First-principles data

crystal  system  method  single-atom zinc binding energy in the host [eV]  voltage on addition of one Zn atom [V]  ΔV on adding one Zn atom [Å3]  Δμ_tot of the cell upon incorporation of a single Zn atom [μB]
rutile SnO2  Zn interstitial  r2SCAN  -2.47  -1.24  25.2  0.00